HSE06 gives B hopping along Si⁰-Si¹⁺-O at a Si(001)/SiO2 interface, model B (entry 66: Si-Si 2.44 Å, Si-O-Si 167°) with charge +1 a formation energy relative to the atom in crystalline Si and a host with the same charge of 1.14 eV, an energy change in the hop of -1.68 eV and a migration barrier of 1.01 eV.
r2SCAN (CP2K, relaxed, mesh: 1, repeats: 2x1x1) gives Li migration in the +1 charge state along the O–Si⁴⁺–O path at a thick Si(001)/SiO₂ interface (model D, around site 21, Si–O–Si angles 135° and 130°) a formation energy relative to the atom in crystalline Si and a host with the same charge of -2.58 eV.
HSE06 predicts that P hopping along Si⁴⁺-O-Si⁴⁺ in amorphous SiO2, model A (across 3: Si-O-Si 123°) with charge +1 has a formation energy relative to the atom in crystalline Si and a host with the same charge of -1.51 eV.
HSE06 gives Cu hopping along O-Si⁴⁺-O in amorphous SiO2, model B (around 70: Si-O-Si 132° and 141°) with charge +1 a formation energy relative to the atom in crystalline Si and a host with the same charge of -0.81 eV, an energy change in the hop of -3.32 eV and a migration barrier of 0 eV.
HSE06 gives Ga hopping along Si²⁺-CH2(for O)-Si³⁺ at a thick Si(001)/SiO2 interface, model F (across 10: Si-O-Si 134°) at -0.1% strain with charge +1 a formation energy relative to the atom in crystalline Si and a host with the same charge of 2.62 eV.
HSE06 (VASP, on a learned potential's structure, mesh: 2) gives gallium migrating along Si⁰-Si¹⁺-O at the interface between (110)-oriented silicon and SiO₂ (structure E with a charge of +1, entry no. 12, 2.35 Å Si-Si bond, 127° Si-O-Si angle) a formation energy relative to the atom in crystalline Si and a host with the same charge of 1.32 eV.
HSE06 (CP2K, on relaxed structures) gives -2.4%-strained Si(111)/SiO₂ interface model A with F migrating across site 22 on the Si³⁺–O–Si⁴⁺ path (θ(Si–O–Si) = 141°, total charge -1) a formation energy relative to the atom in crystalline Si and a host with the same charge of -3.20 eV.